r²SCAN predicts that the recoil ejection of HfF4 from the surface of a-HfO<sub>2</sub> carrying 6.7 OH nm⁻², 6.7 nm⁻² of which were then replaced by F (HfF<sub>4</sub> incl. shared ligands, outward surface-normal kick, 2 Hf-O, 3 F-Hf surface bonds, Hf 1.90 Å below the top atom, 1.19 nm² cell, 0 K) (remark: a learned potential made the glass) has an average Bader charge on the bonded O neighbours prior to recoil of -1.27 e.